First-principles data

- amorphous Si3N4 with 4.3 NH2 and 4.3 NH per nm², Mo(CO)6 adsorbed on a full inhibitor layer of butylamine (bound by BuNH2 → C4H11N*; 1.7 per nm²), less one molecule per cell,, 1.16 nm² cell: rev-vdW-DF2//r²SCAN+rVV10 (remark: not checked against measurements; one patch of a glass that a learned potential made; the slab has a lower form) molecular E_ads, negative for exothermic adsorption -0.47 eV
- isolated neutral Pd–Lu diatomic system, zero of energy at infinitely separated atoms, lowest electronic state obtained: scalar-relativistic MP2 (remark: not checked against measurements) interaction energy at a separation of 1.4 Å 28.28 eV, interaction energy at a separation of 1.5 Å 15.75 eV, interaction energy at a separation of 1.6 Å 7.877 eV, interaction energy at a separation of 1.8 Å -0.017 eV, interaction energy at a separation of 2 Å -2.827 eV, interaction energy at a separation of 2.2 Å -3.579 eV
- interstitial hydrogen in amorphous indium gallium zinc oxide (In:Ga:Zn = 2:2:1), 168-atom supercell, sample 6, EF at the CBM, referenced to ½H₂: r²SCAN (remark: a learned potential made the glass; the activation energy is too high, to judge by measurements; corrected for the glass's own relaxation) E_form,min + E_mig (long-range), charge +1 -0.04 eV
- 4H-SiC(0001), with one H on each top Si atom, after adsorbing 6.1 O per nm², removal of one surface atom as SiO(g), surface unit cell of 0.98 nm²: RPBE//r²SCAN+rVV10 (remark: not checked against measurements; a rebuilt layer, which a real surface needn't reach; an upper bound; on the hexagonally stacked one of this polytype's two terraces; this coverage is unstable against its neighbours, or a lower structure was missed) E_removal (easiest site found, any ligands from the surface) 7.96 eV
- short-circuited Pt(110)/Pca2_1-Hf₀.₅Zr₀.₅O₂(001)/Pt(110) heterostructure, idealized single-domain stack with sharp interfaces, ordered alloy film of 8 cation planes, its in-plane lattice imposed on cubic close-packed Pt, polarization taken as the change from cubic fluorite: r²SCAN+rVV10 (remark: not checked against measurements; the electrode is strained by up to 5.7%; an electrode reconstructed) out-of-plane polarisation at the film centre normalised to the bulk value 114 %
- an O vacancy in a stack of orthorhombic Hf0.5Zr0.5O2 between TiN(111) electrodes with 5.6 more O per nm², 1.3 Å from the electrode's outer plane at interface 2, at a site bonded to 3 Ti + 1 Zr, 6.3×10¹³ per cm²: GGA-PBEsol (remark: one site in one model; not checked against measurements) ΔEf at the gate-electrode Fermi level, O₂ molecules as reference 5.41 eV, reaction energy for O scavenging from this site by the electrode, interstitial incorporation in its interior (negative = exothermic) 6.50 eV, E_scav(O), this site → pre-existing V_N in the electrode (negative = exothermic) 0.83 eV, O transfer energy from this site to the nearer interface (negative = favourable) 1.79 eV
- isolated neutral He–Mo diatomic system, lowest state found, impact parameter b = 0, vs. Ecm: scalar-relativistic r²SCAN (remark: not checked against measurements) minimum interatomic separation R_min in a collision at 1 eV 1.831 Å, minimum interatomic separation R_min in a collision at 3 eV 1.499 Å, minimum interatomic separation R_min in a collision at 10 eV 1.170 Å, minimum interatomic separation R_min in a collision at 30 eV 0.904 Å, minimum interatomic separation R_min in a collision at 100 eV 0.639 Å, minimum interatomic separation R_min in a collision at 300 eV 0.4435 Å
- C diffusion into the Rh(111) surface, 1.8 × 10¹⁴ C atoms/cm², migration from the most favorable site no deeper than 2.15 Å to the most favorable one 2.15–4.3 Å deep: BEEF-vdW on rescaled rev-vdW-DF2 geometries overall classical barrier height (ZPE excluded) 2.35 eV
- step in which adsorbed CH₂C(O)O and adsorbed O react to give adsorbed CHC(O)O and adsorbed OH on Ru(10-11): rev-vdW-DF2 (remark: this method missed its lab check) barrier height from the separately adsorbed reactants 1.62 eV
- the gas-phase reaction MoOCl4 + HOSiH2OSiH2OH → MoO(OSiH2OSiH2OH)Cl3 + HCl, second reactant: a molecular model of a pair of neighbouring silanols; surface modeled: silica: ωB97X-D3(BJ) (remark: the new group bends back onto the metal, which a surface may not allow) ΔS of reaction at 1 bar and 298 K -53.5 J/(mol K), ΔZPE of reaction -7.1 kJ/mol
- gas-phase reaction WF6(PMe3) → WF6 + PMe3: PBE0-D3(BJ) initial-state W-P bond length for the ligand that is lost 2.615 Å, Wiberg-Mayer bond order to the leaving group (total) 0.58, relaxed force constant of the bond that breaks 124 N/m, Bader charge of the leaving ligand in the reactant 0.43 e, electronic dissociation energy with fragments kept at their geometries in the reactant 207 kJ/mol
- surface decomposition of SiCl₃OCH(CH₃)₂* to SiCl₂OCH(CH₃)₂* + Cl* on the Si termination of TiSi₂(111) in the C54 phase: harmonic transition-state theory on RPBE//rev-vdW-DF2 (remark: the reactant is unbound in this method, so this means little) log₁₀ of the forward rate constant kf (s⁻¹) at 200 °C 2.3, log₁₀ of the forward rate constant kf (s⁻¹) at 300 °C 4.1, log₁₀ of the forward rate constant kf (s⁻¹) at 400 °C 5.4
- gas-phase dissociative electron attachment e⁻ + CoCp(CO) → CoCp⁻ + CO: PBE0-D3(BJ)//ωB97X-D3(BJ) (remark: not checked against measurements; a structure keeps a stray imaginary mode) 0 K thermochemical limit for the reaction 1.29 eV
- H₂O adsorption complex on clean Ni(100), associative (non-dissociative) adsorption at 1.04 nm⁻²: r²SCAN+rVV10 energy cost of deforming the surface to its adsorbed geometry 0.09 eV, adsorbate strain energy (distortion/interaction analysis) 0.03 eV, interaction energy of the deformed adsorbate and surface -0.90 eV, non-local dispersion part of the adsorption energy -0.16 eV, change in zero-point vibrational energy on adsorption 0.08 eV, top harmonic vibrational wavenumber of the adsorbate 3759 cm⁻¹
- Ir (Fm-3m), free-standing 4.04 nm thick (100) film, 21 atomic layers, 300 K, current along [001]: r²SCAN (remark: not checked against measurements; a lower magnetic state may have been missed) Sharvin conductance per unit width 91.6 G₀/nm, ballistic conductance per unit area 1.76 ×10¹⁵ S/m², ballistic conductance per unit area normalised by its bulk value 0.868, conductivity normalised by its bulk value at the same constant τ 0.734
- α-quartz SiO2(0001) with 9.7 geminal silanols per nm², recoil ejection of Si(OH)2 from the surface, Si(OH)₂ with 2 Si-O bonds to the surface given 17.04 eV of translational energy straight out along the normal, its Si starting 1.00 Å under the highest atom, single run in a 1.44 nm² cell at 0 K: r²SCAN molecular dynamics (remark: may be off, as the trajectory didn't conserve energy well) force on Si(OH)₂ at 7.45 fs (positive back toward the surface) 8.29 eV/Å, force on Si(OH)₂ at 16.48 fs (positive back toward the surface) 9.38 eV/Å, force on Si(OH)₂ at 26.6 fs (positive back toward the surface) 8.92 eV/Å, force on Si(OH)₂ at 42.45 fs (positive back toward the surface) 4.21 eV/Å, force on Si(OH)₂ at 72.28 fs (positive back toward the surface) 1.07 eV/Å, force on Si(OH)₂ at 119.58 fs (positive back toward the surface) 2.04 eV/Å
- decomposition of surface-bound CoCl₂ to surface-bound CoCl and chlorine adatom on Co(0001): r²SCAN+rVV10//rev-vdW-DF2 (remark: this method puts whole depositions too far uphill) reaction energy with each species adsorbed separately -0.18 eV
- a-InGaZnO₄ (low density, 4.75 g/cc), H atom (no metal; nearest O at 2.59 and 3.43 Å; H at 0.747 Å) at an O vacancy holding two H (charge +1; as H2; the missing O was bonded to 1 Ga and 2 Zn; nearest metals Ga at 1.8 Å, Zn at 2.6 Å, Zn at 2.8 Å, In at 3.1 Å and Ga at 3.7 Å): HSE06 on r²SCAN geometries (remark: not checked against measurements; a learned potential made the glass; the structure isn't a minimum in HSE06; this form is never the stable one in HSE06) isotropic ¹H HFCC 3.2 MHz, principal ¹H hyperfine coupling constant of least magnitude 1.7 MHz, ¹H hyperfine coupling tensor principal component (intermediate in magnitude) 2.2 MHz, strongest principal hyperfine coupling to the hydrogen-1 nucleus 5.6 MHz
- Cu (copper) (#225), freestanding 0.62 nm thick membrane with (111) surface orientation, made, 3-atomic-layer film with current flowing along [10-1] at 300 K: PBEsol on rescaled r²SCAN geometries (remark: not checked against measurements) width-normalized ballistic conductance at ΔEF = -0.2 eV 9.82 G₀/nm, width-normalized ballistic conductance at ΔEF = -0.1 eV 10.2 G₀/nm, width-normalized ballistic conductance at ΔEF = +0.1 eV 10.6 G₀/nm, width-normalized ballistic conductance at ΔEF = +0.2 eV 10.6 G₀/nm
- single F-for-Ru substitution 1.3 Å under the terminating Al plane of RuAl(100), off-site relaxation of F: rev-vdW-DF2 (remark: this method missed its lab check on pure metals; metastable, as the impurity lies over 1 eV lower away from the site) substitution energy ΔE_sub (F source: HF gas minus 0.5 H₂, Ru sink: solid Ru) 2.15 eV, impurity segregation energy, E(this site) − E(same site type 4.3 Å deep) 0.07 eV
- NH₃ adsorbed on the Al/Sc termination of Al₃Sc(111): rev-vdW-DF2 (remark: this method missed its lab check) ΔE_ads (negative for stable adsorption) -1.03 eV
- gas-phase reaction Pt(dmap)2 + H2O → Pt(OH)(dmap) + Hdmap, dmap: 1-dimethylamino-2-propoxo: PBE0-D3(BJ) (remark: not checked against measurements) ΔH(298 K) of reaction 178.8 kJ/mol, reaction entropy ΔSr (298 K, 1 bar) 77 J/(mol K)
- Cl-loss channel forming CF₂I⁻ in DEA to gaseous CF₂ClI: PBE0-D3(BJ)//ωB97X-D3(BJ) (remark: not checked against measurements) 0 K thermochemical limit for the reaction 1.04 eV
- amorphous In-Ga-Zn oxide (In:Ga:Zn = 5:1:6), Zn atom (bonded to 4 O; 2.46 Å from the defect) at interstitial H (charge -1; as a hydroxyl; nearest metals Zn at 2.1 Å, In at 2.4 Å, Zn at 2.5 Å, Zn at 2.6 Å and Zn at 2.9 Å): LAK on r²SCAN geometries (remark: such values missed their lab check; a learned potential made the glass; the structure isn't a minimum in HSE06; it may ionize in a larger cell; metals trap two of the electrons, and in HSE06 such forms are almost never as stable as charge +1; includes a lasting rearrangement of the glass) ⁶⁷Zn C_Q 15.6 MHz
- Al(CH₃)₃_ad → Al(CH₃)₂_ad + CH₃_ad on CuAl₂(001) (θ phase, Al-terminated, 4.1 preadsorbed CH₃/nm²), 1.46 nm² surface supercell: harmonic transition-state theory on rev-vdW-DF2 (remark: this method missed its lab check on clean surfaces' barriers; the surface itself rearranges; the saddle has no imaginary mode on a rigid slab; may be too fast, as any rise to the separated fragments isn't counted) log₁₀ of the forward rate constant kf (s⁻¹) at 200 °C 8.0, log₁₀ of the forward rate constant kf (s⁻¹) at 300 °C 8.6, log₁₀ of the forward rate constant kf (s⁻¹) at 400 °C 9.0
- the gas-phase reaction Si3H8 + HF → SiH(SiH3)2F + H2: transition-state theory on PBE0-D3(BJ) (remark: not checked against measurements; the barrier from the reactants' complex may be much higher) log10 of the pseudo-first-order rate coefficient (s⁻¹) at 200 °C under 100 Pa of the co-reactant -11.0, log10 of the pseudo-first-order rate coefficient (s⁻¹) at 300 °C under 100 Pa of the co-reactant -8.5, log10 of the pseudo-first-order rate coefficient (s⁻¹) at 400 °C under 100 Pa of the co-reactant -6.8
- isolated neutral C–Ru diatomic system, lowest electronic state found, classical scattering, repulsive part of the potential, vs. center-of-mass energy: scalar-relativistic LDA (remark: not checked against measurements) momentum-transfer cross section at 100 eV 2.26 Å², momentum-transfer cross section at 300 eV 1.42 Å², momentum-transfer cross section at 1000 eV 0.682 Å², momentum-transfer cross section at 3000 eV 0.302 Å²
- Ti₅Si₃ (pentatitanium trisilicide) (#193), Cu diffusing by the vacancy mechanism, substituting for Ti, as a complex with a vacant Ti site: PBEsol on r²SCAN geometries (remark: not checked against measurements) solute–vacancy binding energy (positive = attractive) 0.11 eV
- fluorinated β-Ga₂O₃(010) with 11.6 F/nm², reaction Ga(OH)* + F* + H2O(g) → Ga(OH)2* + HF(g) at a top Ga atom (originally bonded to 3 F and 2 O), surface unit cell of 1.37 nm²: rev-vdW-DF2//r²SCAN+rVV10 (remark: not checked against measurements; the surface is metastable, as it has a lower form) ΔE of ligand uptake -0.08 eV
- a-InGaZnO (In:Ga:Zn = 1:3:2), O atom (bonded to 2 Ga and 1 Zn at 1.83 to 1.95 Å), undefected host, quenched structure no. 2: HSE06 on r²SCAN geometries (remark: such values missed their lab check; a learned potential made the glass) ¹⁷O QCC (C_Q) 5.21 MHz
- clean W(110), isopropoxodimethylaluminium adsorbed on a full inhibitor layer of acetylacetone (enol) (bound by Hacac → C5H7O2* + ½ H2; 2.7 per nm²), 1.48 nm² supercell, gas pressure 10 Pa: transition-state theory on optB88-vdW//r²SCAN+rVV10 (remark: not checked against measurements; with estimated vibrations) log10 of the equilibrium fractional coverage by the intact molecule at 250 °C, ignoring reactions -7.6
- Al₇BN₈ (#8), interstitial O (Oᵢ), ordered phase of the alloy, optimal growth conditions for incorporation, O chemical potential -4.03 eV relative to its elemental reference: r²SCAN with HSE06 band edges (remark: a lower state may be missing; the host itself is unstable; the chemical potentials are unsure; the guest may have taken a host atom's site; not checked against measurements) formation energy in the +2 charge state with the Fermi level at the valence band maximum -0.08 eV, formation energy in the +1 charge state with the Fermi level at the valence band maximum 0.66 eV, formation energy in the 0 charge state with the Fermi level at the valence band maximum 2.56 eV, defect formation enthalpy with the Fermi energy at midgap 2.56 eV